## amorphous mixed oxide of indium, gallium and zinc in the atomic proportions 5:1:6, Ga atom (bonded to 5 O; 3.81 Å from the defect) at interstitial H (charge -1; as a hydroxyl; nearest metals Zn at 2.4 Å, Zn at 2.5 Å, In at 2.7 Å, Zn at 2.9 Å and Zn at 3.3 Å)
r2SCAN results
remark: not checked against measurements; a learned potential made the glass; it may ionize in a larger cell; metals trap two of the electrons, and in HSE06 such forms are almost never as stable as charge +1; without the cell's charged background, about 0.2 eV higher per unit of positive charge; with the core hole its sign may differ
initial-state Ga 1s binding-energy shift (relative to its element's mean in the defect-free film): -0.15 eV
initial-state Ga 1s binding-energy shift (relative to the same atom without the defect): -0.27 eV

## reaction HfCl2(OH)(g) → HfCl2(g) + OH(g)
B2GP-PLYP-D3(BJ)//ωB97X-D3(BJ) results
remark: not checked against measurements; spin-contaminated
bond dissociation energy at 0 K: 5.73 eV

## single O atom inserted into amorphous TiSi, in one cell, at the highest saddle of the easiest endless path, with nearby atoms Si 1.70, Ti 2.05, Ti 2.21, Ti 2.44 Å away, without zero-point energy
RPBE on rescaled r2SCAN geometries results
remark: not checked against measurements; for H in metallic glasses such barriers are mostly above the measured ones; a learned potential made the glass
activation energy of permeation (per atom, from triplet O2 gas): -1.43 eV

## IGZO (InGaZnO4) (P2/m, monoclinic), N_O-v_O associate, Ga and Zn ordered in rows, charge 0, spin 1/2, on the O site with 2 Ga and 2 Zn at a mean 1.99 Å and the O site with 2 Ga and 2 Zn at a mean 2.03 Å, about C1 symmetry, nucleus: Zn with 4 O at 1.96 to 2.17 Å, 3.32 Å from the atom with the most spin
PBEsol on HSE06 geometries results
remark: this charge is never the stable one; the isotropic part lacks core polarization
isotropic ⁶⁷Zn hyperfine coupling a: 87.5 MHz
axial ⁶⁷Zn hyperfine coupling b (A∥ = a + 2b): 3.68 MHz